With WC, we obtain for TaNb2W3 (P4/mmm) a computed band gap of 0.00 eV.
Calculations on BaMg2Au2 (I4/mmm) with HSE12s yield a computed band gap of 0.00 eV.
With WC, we obtain for ordered In0.5Al0.5P0.25Sb0.75 (P3m1) a computed band gap of 0.00 eV.
With vdW-DF3-opt2, we obtain for ordered TiSn0.5Ge0.5O4 (Cmmm) a computed band gap of 1.45 eV.